First-principles data

compound, space group, system, functional, combined contribution of all carbon atoms to the net spin magnetisation [electrons], combined contribution of all silicon atoms to the net spin magnetisation [electrons]
3C-SiC, F-43m, "vacancy of Si, 3C polytype, charge -1, spin 3/2, about Td symmetry", PBEsol on HSE06 geometries, 2.78, 0.22